First-principles data

wurtzite Al0.67Sc0.33N doped with 2.08% Y on the cation sites, stress-free, Al31Sc16YN48 SQS supercell, one configuration by r2SCAN+rVV10 -> density 3.446 g/cm³, effective polar phonon frequency (perpendicular to c) 606 cm-1, effective polar phonon frequency (along c) 488 cm-1
Y-substituted m-phase ZrO2 (P21/c) with an Y cation fraction of 6.25% and a compensating O-vacancy fraction of 1.56%, polar-phase (111) in-plane lattice, ε∥ = +1%, this phase in its lowest-energy epitaxial orientation, single quasirandom Zr30Y2O63 supercell by r2SCAN+rVV10 -> density 6.007 g/cm³, effective polar phonon frequency 339 cm-1
P42/nmc-phase Hf0.5Zr0.5O2 whose cation sites are 3.12% Ba and whose O sites are 1.56% vacant, the vacancies compensating the dopant, polar-phase (111) in-plane lattice, ε∥ = -1%, this phase in its lowest-energy epitaxial orientation, single quasirandom Zr16Hf15BaO63 supercell by r2SCAN+rVV10 (remark: the tetragonal cell is distorted, and is tetragonal only on average) -> density 8.153 g/cm³, effective polar phonon frequency 266 cm-1
solid Zr(C14H25N2)2(NMe2)2 (C14H25N2 has SMILES CC(=NC1CCCCC1)[N-]C1CCCCC1), P21/c molecular crystal with 4 formula units in the primitive unit cell by rev-vdW-DF2 -> density 1.240 g/cm³, lattice constant along the unique axis 31.892 Å
monoclinic (P21/c) HfO2 with Y on 12.5% of the cation sites and compensating vacancies on 3.12% of the O sites, with the dopants filling adjacent cation planes in turn, normal to the polar phase's a axis, unstrained Hf28Y4O62 supercell by r2SCAN+rVV10 -> density 9.409 g/cm³, effective polar phonon frequency 339 cm-1
polar o-HfO2 with 6.25% of the cations replaced by Gd and 1.56% of the O sites left vacant as compensation, (001) film, +2% biaxial strain, one Hf30Gd2O63 SQS by r2SCAN+rVV10 -> density 10.038 g/cm³, effective polar phonon frequency 280 cm-1
ScSi (scandium monosilicide) (Cmcm), vacancies created by randomly removing Si atoms, concentration 12% on the silicon sublattice, 6.2 per 100 sites overall by GGA-PBEsol -> density 3.31 g/cm³, volume change from the perfect crystal with as many sites (uncertain by 0.5 points or more) -1.2 %
polar o-HfO2 with 3.12% of the cations replaced by Ca and 1.56% of the O sites left vacant as compensation, (111) film, -1% biaxial strain, one Hf31CaO63 SQS by r2SCAN+rVV10 -> density 10.378 g/cm³, effective polar phonon frequency 315 cm-1
Ta (tantalum) (Im-3m), Si randomly substituted for Ta, 3.0 defects per 100 lattice sites by GGA-PBEsol -> density 16.8 g/cm³, volume change from the perfect crystal with as many sites (uncertain by 0.5 points or more) -0.7 %
Si4O5N2 in the amorphous state, from 5 simulation cells, each containing 110 atoms by r2SCAN+rVV10 (remark: a learned potential made the glass) -> density 2.50 g/cm³
solid Ir(C5H6ClO2)3 (C5H6ClO2 has SMILES CC(=O)C(Cl)=C(C)[O-]), molecular solid, C2/c, 2 f.u. per primitive cell, assumed isostructural with the iron analogue by rev-vdW-DF2 -> density 2.157 g/cm³, lattice constant along the unique axis 9.340 Å
TaSi2 (P6222), antisite disorder, long-range order parameter 0.90, where 1 is ordered and 0 random by GGA-PBEsol -> density 9.06 g/cm³, volume change from the perfect crystal with as many sites (uncertain by 0.5 points or more) 1.2 %